## O diffusion within the Σ5 symmetric tilt grain boundary with (210) boundary plane and [001] tilt axis in fcc Rh
PBEsol results
remark: the same calculation in r2SCAN missed its lab check
migration barrier of the interstitial O (along [001]): 0.89 eV
migration barrier of the interstitial O (along [1-20]): 1.14 eV